r²SCAN+rVV10 predicts that bismuth cluster (n = 4) on a bare GaAs(110) substrate (minimum-energy piled-up or vertical arrangement) has a r_min(Bi-Bi) within the cluster of 3.01 Å, a nearest-neighbor distance to a surface As atom of 2.69 Å, a Q_Bader of the cluster of 0.36 e, a Σm_Hirshfeld over the cluster atoms (spin only) of 0.0 Bohr magnetons and an E_adh, frozen free-cluster reference (positive = bound) of 4.02 eV.
DFT-LDA gives antipolar o-Hf0.5Zr0.5O2 (Pbca) with 6.25% Mg cation substitution compensated by 3.12% vacancies on the O sublattice (+2% biaxial strain relative to the polar phase's (001) plane, lowest-energy orientation for this phase, one Hf15Zr15Mg2O62 SQS cell) (remark: not checked against measurements) a film energy relative to the polar orthorhombic phase (Pca2_1) film of -22.5 meV per formula unit.
r²SCAN gives an O atom (bonded to 1 In and 2 Ga; 2.78 Å from the defect) at an O vacancy with one H 2.2 Å away (charge -1; as H on metal; the missing O was bonded to 1 In, 1 Ga and 2 Zn; the metals nearest to the vacant site are Ga at 1.7 Å, Zn at 1.8 Å, Zn at 2.3 Å, In at 2.4 Å and Zn at 2.9 Å) in amorphous InGaZnO4 quenched at 3 K/ps (remark: not checked against measurements; a learned potential made the glass; metals trap two of the electrons, and in HSE06 such forms are almost never as stable as charge +1; without the cell's charged background, about 0.2 eV higher per unit of positive charge; with the core hole its sign may differ) an O 1s binding energy shift in the initial-state approximation, relative to the O mean in the pristine film of 0.08 eV and an initial-state O 1s core-level binding energy shift relative to the same atom in the defect-free structure of -0.14 eV.
optB88-vdW on rev-vdW-DF2 geometries gives an ordered monolayer of the alkyne C6H10 (R-C≡CH → RCC* + ½ H2, R = butyl) on bare Ir(111) (remark: this kind of calculation missed its lab check) a packing density with the lowest energy per molecule among 3.93, 4.49 and 5.24 of 3.93 molecules/nm².
harmonic transition-state theory on rev-vdW-DF2 predicts that the elementary step cyclo[C(CH3)CHCCHCH]* → cyclo[C(CH2)CHCCHCH]* + H* on D0₂₃-type ZrAl3(110) with Al termination (remark: this method missed its lab check on barriers) has a base-10 logarithm of the forward reaction rate constant in s⁻¹ at 200 °C of 1.3, a base-10 logarithm of the forward reaction rate constant in s⁻¹ at 300 °C of 3.1, a base-10 logarithm of the forward reaction rate constant in s⁻¹ at 400 °C of 4.5 and a log10 of the reverse rate coefficient in s⁻¹ per surface site at 300 °C, for unit coverages of the reacting species of 5.3.
HSE06 on r²SCAN geometries predicts that an O atom (bonded to 3 In and 1 Zn; 3.37 Å from the defect) at an O vacancy (charge +2; the missing O was bonded to 3 In and 1 Zn; nearest metals In at 2.2 Å, In at 2.4 Å, Zn at 2.7 Å, In at 2.7 Å and Zn at 2.9 Å) in non-crystalline In–Ga–Zn oxide with [In]:[Ga]:[Zn] = 3:1:1 (remark: such values missed their lab check; a learned potential made the glass) has a ¹⁷O C_Q of 1.63 MHz.
HSE06 on r²SCAN geometries gives an O atom (bonded to 2 In and 1 Zn; 3.77 Å from the defect) at interstitial H (charge +1; as a hydroxyl; nearest metals Zn at 2.3 Å, In at 2.4 Å, In at 2.4 Å, In at 2.6 Å and In at 3.7 Å) in amorphous InZnO_x (In/Zn = 5/1) (remark: such values missed their lab check; a learned potential made the glass; the sign means little, as η is near 1) a ¹⁷O C_Q of -4.24 MHz.
r²SCAN on HSE06 geometries predicts that B on N's site next to C on N's site in h-BN [P63/mmc] (at the measured lattice, charge 0, spin 1/2, about C1 symmetry, nucleus: C with 4 B at 1.50 to 1.87 Å, part of the defect, 1.87 Å from the atom with the most spin) has a N↑ − N↓ in the atom's Voronoi cell of 0.079 electrons.
RPBE gives Ta at the Rh(111)/TiN(111) coincidence interface with Ti-terminated TiN (A = 1.00 nm² per solute, coincidence lattice of 16:13 surface meshes, azimuthal rotation 13.9°, TiN strained by -0.4% and -0.4%) (remark: the same calculation in r2SCAN missed its lab check; an idealized interface, with no sites tried inside the TiN; the conductor would break within itself first) a ΔW_sep per solute atom (Rice-Wang), solute on the Rh fracture surface, negative for embrittlement of -0.44 eV.
r²SCAN+rVV10 predicts that the reaction SiH4 → SiH3* + H* (dissociative adsorption) on clean (111) surface of Pd (A = 1.05 nm² per surface cell) (remark: this method missed its lab check on barriers; no saddle was found; r2SCAN+rVV10's magnetism here may be an artefact) has an Ea (relative to the path's starting point) of 0.00 eV.
r²SCAN on PBEsol geometries predicts that randomly placed Zr atoms on Ti sites in Si2 Ti1 [Fddd] (Ti-site fraction 74%, overall site fraction 24.8/100) has a N(EF) of 0.33 states/(eV atom).
harmonic transition-state theory on RPBE//rev-vdW-DF2 gives the Langmuir–Hinshelwood reaction between Al(N(CH3)2)3* and CoCl2* yielding Al(N(CH3)2)3Cl* and CoCl* on the Al/Co-terminated CoAl(110) slab (remark: the program warned about an electronic state; the barrier may be far too high, as the path may not begin at the reactant's lowest pose) a common logarithm of the rate constant of the forward reaction in s⁻¹ per site, at 200 °C and unit coverages of 4.3, a common logarithm of the rate constant of the forward reaction in s⁻¹ per site, at 300 °C and unit coverages of 5.7, a common logarithm of the rate constant of the forward reaction in s⁻¹ per site, at 400 °C and unit coverages of 6.7 and a log10 of the reverse rate coefficient in s⁻¹ per surface site at 300 °C, for unit coverages of the reacting species of 8.6.